Simulation summary

Compound  Space group  Method  Atomic volume [Å3/atom]
CsIO$_{2}$F$_{2}$  Pca2$_{1}$, orthorhombic  r²SCAN+rVV10  19.8